| formula | symmetry | system | theory | remark | result |
|---|---|---|---|---|---|
| Ag1 Cd3 Sc8 | C2/m | - | LDA | doubtful: it includes the strain energy of another functional's geometry | formation energy -0.2 eV/atom |
| Ir2 Ta1(101) surface | I4_1/amd | 7.7 Å thin film | vdW-DF-cx | doubtful: it includes the strain energy of another functional's geometry | surface energy 3.8 J/m2 |